Calculated properties

At the r²SCAN0 level, Br1 F3 Pd1 Rb1 Tl1 (No. 6) shows a calculated band gap of 4.02 eV.